Q: What does r2SCAN+rVV10 give for MgGa2S4 (I-4)?
A: The maximum eigenvalue of the hole effective-mass tensor is 1.55 m0, the density of states effective mass of holes mdh is 2.93 m0, the separation ΔE between the top valence band and the next lower band at the hole band edge is 0.07 eV and the minimum splitting between the top two valence bands near the VBM is 0.02 eV.

Task: estimate the r2SCAN meta-GGA result for defect chalcopyrite ZnGa2S4.
Answer: maximum eigenvalue of the hole effective-mass tensor 1.04 m0, density of states effective mass of holes mdh 3.66 m0, separation ΔE between the top valence band and the next lower band at the hole band edge 0.00 eV and minimum splitting between the top two valence bands near the VBM 0.00 eV

Q: What does r2SCAN+rVV10 give for Cs2TaOI5 (I4mm)?
A: The maximum eigenvalue of the hole effective-mass tensor is 1.80 m0, the density of states effective mass of holes mdh is 2.22 m0, the separation ΔE between the top valence band and the next lower band at the hole band edge is 0.00 eV and the minimum splitting between the top two valence bands near the VBM is 0.00 eV.